Within SCAN, CaYPd4Si2P2 (P4mm) (under uniaxial strain of +3% in the [110] direction) (remark: doubtful) is found to have an imaginary refractive index (589 nm) of 2.438.
Within PBEsol, MnFe4Pd2Ni (P4/mmm) (remark: doubtful: two programs disagree under PBEsol) is found to have an imaginary refractive index (589 nm) of 4.176 and an imaginary refractive index (193 nm) of 1.914.
Within PBEsol, CdPbSeTe (P4/nmm) (at 4 GPa) (remark: doubtful: two programs disagree under PBEsol) is found to have an imaginary refractive index (589 nm) of 3.420.
Hg2ZnSeTe2 (P3m1) (pressure: 4 GPa) was studied in TASK (remark: doubtful), where its imaginary refractive index (589 nm) equals 0.594.
Within PBEsol, Ru4Pd4Ni (I4/mmm) (+3% uniaxial strain along [001]) (remark: doubtful: two programs disagree under PBEsol) is found to have an imaginary refractive index (589 nm) of 5.723.
CoTi3Cu4 (P4mm) (cell parameters taken from CoNi3Cu4) was studied in r²SCAN (remark: doubtful: two programs disagree under PBEsol), where its imaginary refractive index (589 nm) equals 3.930 and its imaginary refractive index (193 nm) equals 2.377.
Ag4C4N4Te3S (Pm) (biaxially strained by +3% in the (001) plane) was studied in GW (G₀W₀@HSE06) (remark: doubtful), where its imaginary refractive index (589 nm) equals 0.000.
Within PBEsol, Ga4N2AsSb (P-4m2) is found to have an imaginary refractive index (589 nm) of 0.592, a n(193 nm) of 1.597 and an imaginary refractive index (193 nm) of 2.259.